Computed values

* In5Sn [R32], neutral Sn vacancy, 24-atom cell, Sn-rich: OFR2 (remark: doubtful: it includes the strain energy of another functional's geometry) defect formation energy 0.1 eV
* HfTiV2Se8 [C2/m], isolated sheet, 2 layers: vdW-DF-cx work function 5.6 eV
* Ag2Cu3 [P4/mmm], (100) face, 6.9 Å film: r2SCAN meta-GGA work function 4.2 eV
* HfZr5N5 [P-1], Nb_Zr (site 3 of 3), 1 in 15: DFT (PBEsol) density of states within about 0.4 eV of the Fermi level 0.381 states/eV per atom
* TaRuSi [Pnma], (010) surface, 3.8 Å film: DFT (PBEsol) surface energy 2.8 J/m²
* KInO2 [P63/mmc], (11-20) face, 6.6 Å film: DFT (PBEsol) electron affinity 2.4 eV
* CsKPdH4 [I-4m2], Ba substituting for Cs, 1 in 4: HSE06 hybrid DFT calculated widest gap near the Fermi level 3.392 eV, calculated gap between filled and empty levels 0.000 eV
* TiTa2Ru4Al [R-3m], (11-20) surface, 6.5 Å film: HSE06 hybrid DFT calculated band gap 0.0 eV